Simulation summary

unfunctionalized RuAl(110), ordered monolayer of the thiol C4H10S (R-SH → RS* + ½ H2, R = butyl), Γ = 3.99 molecules nm⁻², 1/cell; rev-vdW-DF2 (remark: this kind of calculation missed its lab check; r2SCAN+rVV10's magnetism here may be an artefact; such tilts were far too large); chain tilt angle from the surface normal 46 °
pristine Rh(111), ordered monolayer of the thiol C12H23F3S (R-SH → RS* + ½ H2, R = 12,12,12-trifluorododecyl), Γ = 3.22 molecules nm⁻², 1/cell; rev-vdW-DF2 (remark: this kind of calculation missed its lab check; such tilts were far too large); chain tilt angle from the surface normal 55 °
pristine Al(111), ordered monolayer of the phosphonic acid C4H11O3P (R-PO(OH)2 → RPO3H* + ½ H2, R = butyl), Γ = 3.63 molecules nm⁻², 1/cell; rev-vdW-DF2 (remark: this kind of calculation missed its lab check; such tilts were far too large); chain tilt angle from the surface normal 62 °
pristine Re(0001), ordered monolayer of the phosphonic acid C10H6F17O3P (R-PO(OH)2 → RPO3H* + ½ H2, R = 1H,1H,2H,2H-perfluorodecyl), Γ = 3.05 molecules nm⁻², 1/cell; rev-vdW-DF2 (remark: this kind of calculation missed its lab check; such tilts were far too large); chain tilt angle from the surface normal 46 °
pristine Ta(110), ordered monolayer of the amine C8H19N (R-NH2 → RNH2*, R = octyl), Γ = 4.35 molecules nm⁻², 1/cell; rev-vdW-DF2 (remark: this kind of calculation missed its lab check; such tilts were far too large); chain tilt angle from the surface normal 32 °
bare Co(0001), ordered monolayer of the thiol C6H5F9S (R-SH → RS* + ½ H2, R = 1H,1H,2H,2H-perfluorohexyl), 3.17 molecules per nm², 1 per cell; rev-vdW-DF2 (remark: this kind of calculation missed its lab check; such tilts were far too large); chain tilt angle from the surface normal 40 °
bare tetragonal SrTiO3(001), SrO-ended, ordered monolayer of the thiol C18H38S (R-SH → RS* + H*, R = octadecyl, H* on a surface anion), Γ = 3.3 molecules nm⁻², 1/cell; rev-vdW-DF2 (remark: this kind of calculation missed its lab check; such tilts were far too large); chain tilt angle from the surface normal 54 °
bare Mo(110), ordered monolayer of the alcohol C10H5F17O (R-OH → RO* + ½ H2, R = 1H,1H,2H,2H-perfluorodecyl), 2.38 molecules per nm², 1 per cell; rev-vdW-DF2 (remark: this kind of calculation missed its lab check; such tilts were far too large); chain tilt angle from the surface normal 56 °
4H-SiC (0001) bearing a single OH on each uppermost Si atom, ordered monolayer of the aminosilane C15H35NOSi (O-H* + R-SiMe2(NMe2) → O-SiMe2R* + HNMe2, R = 11-hydroxyundecyl), Γ = 2.44 molecules nm⁻², 1/cell; rev-vdW-DF2 (remark: this kind of calculation missed its lab check; on the hexagonally stacked one of this polytype's two terraces; such tilts were far too large); chain tilt angle from the surface normal 62 °
pristine Au(111), ordered monolayer of the thiol C11H22S (R-SH → RS* + ½ H2, R = undec-10-enyl), Γ = 4.58 molecules nm⁻², 1/cell; rev-vdW-DF2 (remark: this kind of calculation missed its lab check; without the metal adatoms that real thiolates bind; such tilts were far too large; without the herringbone reconstruction); chain tilt angle from the surface normal 38 °
pristine Ag(111), ordered monolayer of the carboxylic acid C13H10O2 (R-COOH → RCOO* + ½ H2, R = biphenyl-4-yl), Γ = 3.47 molecules nm⁻², 1/cell; rev-vdW-DF2 (remark: this kind of calculation missed its lab check; such tilts were far too large); chain tilt angle from the surface normal 43 °
bare rutile SnO2(110), ordered monolayer of the phosphonic acid C12H11O3P (R-PO(OH)2 → RPO3H* + H*, R = biphenyl-4-yl, H* on a surface anion), Γ = 2.33 molecules nm⁻², 1/cell; rev-vdW-DF2 (remark: this kind of calculation missed its lab check; sensitive to the slab's thickness; such tilts were far too large; protons moved, so the layer isn't quite the equation's product); chain tilt angle from the surface normal 57 °
unpassivated (10-10) face of wurtzite ZnO, ordered monolayer of the thiol C7H8S (R-SH → RS* + H*, R = benzyl, H* on a surface anion), Γ = 2.98 molecules nm⁻², 1/cell; rev-vdW-DF2 (remark: this kind of calculation missed its lab check; such tilts were far too large); chain tilt angle from the surface normal 57 °
β-Si3N4(0001) with 6.0 OH and 6.0 NH per nm², ordered monolayer of the silanetriol C6H7F9O3Si (O-H* + R-Si(OH)3 → O-Si(OH)2R* + H2O, R = 1H,1H,2H,2H-perfluorohexyl), 2 molecules per nm², 1 per cell; rev-vdW-DF2 (remark: this kind of calculation missed its lab check; such tilts were far too large; the silanes aren't cross-linked); chain tilt angle from the surface normal 62 °
bare Pt(111), ordered monolayer of the alkyne C6H10 (R-C≡CH → RCC* + ½ H2, R = butyl), 3.75 molecules per nm², 1 per cell; rev-vdW-DF2 (remark: this kind of calculation missed its lab check; such tilts were far too large); chain tilt angle from the surface normal 58 °